PBEsol gives Mg2SnSiO6 in C2/m an average volume per atom of 9.5 Å³/atom.
r²SCAN+rVV10 predicts that AgMg2AlO4 in I-42m has a hole effective mass (harmonic mean over directions) of 1.930 m0.
HSE12+SOC predicts that BaScCu2Ge2 in P-3m1 has a N(E) within ~0.2 eV of EF of 0.283 states/eV per atom.
PET-OMat-S (machine-learned potential) gives ordered ReSTe0.75Se0.25 in R3m (remark: without LO-TO splitting) a top zone-centre optical mode of 438 cm^-1.
PBEsol gives MgBe2Se3 in Cc an electron effective mass of 0.38 m0.
LDA predicts that SrRhGa in P4/nmm (-1.5% (001) biaxial strain) has an average volume per atom of 21.9 Å³/atom.
MACE-MPA-0 (machine-learned potential) predicts that Sr2MnTeO6 in Fm-3m (remark: not the ground state) has a shear modulus (VRH average) of 59.57 GPa, a Young's modulus E in the Hill approximation of 152.9 GPa, an elastic constant C11 of 202.1 GPa, an elastic constant C12 of 75.77 GPa, an elastic constant C44 of 57.27 GPa and an ω_max(Γ) of the simulation cell of 706.9 cm^-1.
PBEsol gives BeZnTe2 in P-4m2 (uniaxially strained by -1.6% along [110]) an average volume per atom of 24.8 Å³/atom.
HSE06 predicts that La2AgGa3 in P3m1 has a N(E) within ~0.2 eV of EF of 0.163 states/eV per atom.
LDA gives ZnV2N4 in Fd-3m an average volume per atom of 9.7 Å³/atom.
GW (G0W0@PBEsol) predicts that Rb3BAs2 in C2/c (at 1.5 GPa) has a calculated min. direct gap of 2.948 eV.
WC predicts that LaCo3Al2 in P6/mmm has a net magnetization of 0.11 Bohr magnetons per atom.